Calculated properties

4H-SiC, Hg on the Si site, 4H polytype, charge -1, spin 1/2, on the hexagonal site of Si, about C1 symmetry, nucleus: Hg with 4 C at 2.15 to 2.22 Å, part of the defect, 2.22 Å from the atom with the most spin; HSE06; N↑ − N↓ in the atom's Voronoi cell: 0.108 electrons; PAW-sphere s spin population of the atom: -0.010 electrons; integrated p spin density inside the atomic PAW sphere: 0.067 electrons; d-projected spin magnetization within the atom's PAW sphere: 0.051 electrons
wurtzite AlN, vacancy on the Al sublattice next to Zr on the Al site, charge -1, spin 1/2, about C1 symmetry, nucleus: Al with 4 N at 1.87 to 1.89 Å, 1.87 Å from the atom with the most spin; r²SCAN on HSE06 geometries; N↑ − N↓ in the atom's Voronoi cell: -0.001 electrons